First-principles data

rhombohedral RhCoCa3O6 (space group R-3c) was studied in r²SCAN, where its lattice parameter a equals 9.139 angstrom and its unit cell dimension c equals 10.71 angstrom. As measured, it has a = 9.202, c = 10.73 Å (298 K, powder X-ray diffraction).

monoclinic CuPt2S4 (space group P2/m) was studied in r²SCAN, where its lattice parameter a equals 6.237 angstrom, its b-axis lattice constant equals 6.924 angstrom and its unit cell dimension c equals 6.457 angstrom.

Within r²SCAN, rhombohedral ordered Cd0.4Zn0.6Te (space group R3m) is found to have a lattice parameter a of 4.439 angstrom and a unit cell dimension c of 54.78 angstrom.

Within HSE06, a substitutional bismuth impurity at the sulfur site in chalcopyrite AIS (site fraction 1/16) is found to have a lattice parameter a of 5.946 angstrom, a unit cell dimension c of 11.47 angstrom, an avg. dopant–NN distance (4 neighbors) of 2.861 angstrom and a change in cell volume per atom of 2.111 %.

Within r²SCAN, a substitutional bromine impurity at the sulfur site (6-fold site) in monoclinic La3NOS2 (space group C2/m) (site fraction 1/8) is found to have a lattice parameter a of 15.87 angstrom, a b-axis lattice constant of 4.096 angstrom, a unit cell dimension c of 10.09 angstrom and a change in cell volume per atom of 0.488 %.

A substitutional gallium impurity at the germanium site (site 4 of 6) in monoclinic ordered Sn0.2Ge0.6Si0.2 (space group Cm) (site fraction 1/18) was studied in r²SCAN, where its lattice parameter a equals 13.61 angstrom, its b-axis lattice constant equals 4.088 angstrom, its unit cell dimension c equals 10.05 angstrom, its avg. dopant–NN distance (4 neighbors) equals 2.458 angstrom and its change in cell volume per atom equals -0.048 %.

Within r²SCAN, tetragonal CuIrO4 (space group I41md) is found to have a lattice parameter a of 6.241 angstrom, a unit cell dimension c of 6.244 angstrom, a density of 8.733 g/cm^3, a mean NN distance of 1.884 angstrom and a minimum distance between any two atoms of 1.874 angstrom.

RhPt2Sn4 (space group R-3m) was studied in r²SCAN, where its lattice parameter a equals 4.230 angstrom, its unit cell dimension c equals 28.32 angstrom, its density equals 10.99 g/cm^3, its mean NN distance equals 2.687 angstrom and its minimum distance between any two atoms equals 2.649 angstrom.

Within r²SCAN, a substitutional cesium impurity at the barium site (10-fold site) in hexagonal Al5Ba4 (space group P63/mmc) (site fraction 1/16) is found to have a lattice parameter a of 6.075 angstrom, a unit cell dimension c of 18.29 angstrom, an avg. dopant–NN distance (10 neighbors) of 3.924 angstrom and a change in cell volume per atom of 1.050 %.

Within HSE06, NiTa2O6 (space group P42/mnm) is found to have a lattice parameter a of 4.730 angstrom and a unit cell dimension c of 9.100 angstrom. When it is measured, a = 4.7, c = 9.1 Å (trirutile).

Al4As3Sb (space group Cm) was studied in r²SCAN, where its lattice parameter a equals 13.46 angstrom, its b-axis lattice constant equals 8.188 angstrom and its unit cell dimension c equals 9.776 angstrom.

A substitutional gallium impurity at the indium site (site 1 of 2) in monoclinic In2Ag2SiSe6 (space group Cc) (site fraction 1/8) was studied in r²SCAN, where its lattice parameter a equals 12.74 angstrom, its b-axis lattice constant equals 7.529 angstrom, its unit cell dimension c equals 12.71 angstrom, its avg. dopant–NN distance (4 neighbors) equals 2.453 angstrom and its change in cell volume per atom equals -0.966 %.

rhombohedral Al2Hf2Si2C5 (space group R3m) was studied in r²SCAN, where its lattice parameter a equals 3.260 angstrom and its unit cell dimension c equals 40.46 angstrom.

Within r²SCAN, a substitutional nickel impurity at the copper site (site 3 of 4) in tetragonal Cu9PdRh2 (space group P4/mmm) (site fraction 1/36) is found to have a lattice parameter a of 3.648 angstrom, a unit cell dimension c of 11.00 angstrom, an avg. dopant–NN distance (12 neighbors) of 2.568 angstrom and a change in cell volume per atom of -0.181 %.

A substitutional arsenic impurity at the tellurium site (site 3 of 3) in monoclinic ZnCd4Se2Te3 (space group C2) (site fraction 1/9) was studied in r²SCAN, where its lattice parameter a equals 6.225 angstrom, its b-axis lattice constant equals 31.71 angstrom, its unit cell dimension c equals 4.412 angstrom, its avg. dopant–NN distance (4 neighbors) equals 2.512 angstrom and its change in cell volume per atom equals -1.644 %.

Within r²SCAN, rhombohedral AlPdMgBa (space group R3m) is found to have a lattice parameter a of 4.521 angstrom and a unit cell dimension c of 18.53 angstrom.

Within HSE06, trigonal Cs3ClBr2 (space group P-3m1) is found to have a lattice parameter a of 5.121 angstrom, a unit cell dimension c of 12.57 angstrom, a density of 3.456 g/cm^3, a mean NN distance of 3.606 angstrom and a minimum distance between any two atoms of 3.553 angstrom.

A substitutional germanium impurity at the gold site in L10 CuAu (space group P4/mmm) (25% Ge doping) was studied in r²SCAN, where its lattice parameter a equals 2.832 angstrom, its unit cell dimension c equals 3.593 angstrom, its avg. dopant–NN distance (12 neighbors) equals 2.738 angstrom and its change in cell volume per atom equals -0.824 %.

trigonal Zn2CdTe3 (space group P3m1) was studied in r²SCAN, where its lattice parameter a equals 4.417 angstrom and its unit cell dimension c equals 21.81 angstrom.

Within r²SCAN, As substituting for Si in Ta4SiSe8 (space group F-43m) (1 in 4) is found to have a lattice parameter a of 10.44 angstrom, an avg. dopant–NN distance (4 neighbors) of 2.633 angstrom and a change in cell volume per atom of 1.014 %.

Within r²SCAN, Ga4Al2P3Sb3 (space group Pm) is found to have a lattice parameter a of 7.116 angstrom, a b-axis lattice constant of 4.108 angstrom and a unit cell dimension c of 10.07 angstrom.

Within r²SCAN, Co2NiCu3 (space group P3m1) is found to have a lattice parameter a of 2.481 angstrom and a unit cell dimension c of 24.98 angstrom.

A substitutional niobium impurity at the titanium site in tetragonal GaPt2Ti2Sb (space group I-42d) (site fraction 1/8) was studied in r²SCAN, where its lattice parameter a equals 6.100 angstrom, its unit cell dimension c equals 12.17 angstrom, its avg. dopant–NN distance (10 neighbors) equals 2.896 angstrom and its change in cell volume per atom equals 0.563 %.

Zr substituting for Sn in 2H-SnS2 (space group P-3m1) (1 in 9) was studied in r2SCAN+rVV10, where its lattice parameter a equals 3.665 angstrom, its unit cell dimension c equals 5.977 angstrom, its avg. dopant–NN distance (6 neighbors) equals 2.588 angstrom and its change in cell volume per atom equals 0.410 %.

Within r²SCAN, a substitutional lead impurity at the titanium site (site 4 of 4) in monoclinic NbTi4HfN6 (space group Pm) (site fraction 1/8) is found to have a lattice parameter a of 5.419 angstrom, a b-axis lattice constant of 3.148 angstrom, a unit cell dimension c of 7.539 angstrom, an avg. dopant–NN distance (6 neighbors) of 2.389 angstrom and a change in cell volume per atom of 6.242 %.

Within r²SCAN, a substitutional tin impurity at the vanadium site in orthorhombic VSc3O7 (space group C2221) (site fraction 1/4) is found to have a lattice parameter a of 7.134 angstrom, a b-axis lattice constant of 9.813 angstrom, a unit cell dimension c of 6.963 angstrom, an avg. dopant–NN distance (6 neighbors) of 2.021 angstrom and a change in cell volume per atom of 1.458 %.

Within r²SCAN, tetragonal Nb8CN4 (space group P4/mmm) is found to have a lattice parameter a of 4.360 angstrom and a unit cell dimension c of 8.794 angstrom.

Within r²SCAN, a substitutional ruthenium impurity at the iron site in hexagonal FeCo (space group P-6m2) (site fraction 1/18) is found to have a lattice parameter a of 2.481 angstrom, a unit cell dimension c of 4.302 angstrom, an avg. dopant–NN distance (12 neighbors) of 2.564 angstrom and a change in cell volume per atom of 0.857 %.

A substitutional copper impurity at the magnesium site (site 1 of 2) in monoclinic SnMg2GeN4 (space group Pc) (25% Cu doping) was studied in PBEsol, where its lattice parameter a equals 5.307 angstrom, its b-axis lattice constant equals 5.659 angstrom, its unit cell dimension c equals 8.579 angstrom, its avg. dopant–NN distance (4 neighbors) equals 2.057 angstrom and its change in cell volume per atom equals -1.362 %.

Within r²SCAN, triclinic Pb2Y3Si2 (space group P-1) is found to have a lattice parameter a of 4.263 angstrom, a b-axis lattice constant of 6.028 angstrom, a unit cell dimension c of 7.777 angstrom, a density of 7.047 g/cm^3, a mean NN distance of 2.745 angstrom and a mean separation ⟨d⟩ between lead and its 9 closest neighbors of 3.212 angstrom.

Within r2SCAN+D3(BJ), a substitutional iodine impurity at the selenium site (site 4 of 7) in monoclinic Mo2Ta2SSe7 (space group Pm) (site fraction 1/14) is found to have a lattice parameter a of 5.850 angstrom, a b-axis lattice constant of 3.374 angstrom, a unit cell dimension c of 13.00 angstrom, an avg. dopant–NN distance (3 neighbors) of 2.789 angstrom and a change in cell volume per atom of 2.077 %.

Within r²SCAN, Sn2SiGeO8 (space group C2) is found to have a lattice parameter a of 7.059 angstrom, a b-axis lattice constant of 7.081 angstrom and a unit cell dimension c of 7.588 angstrom.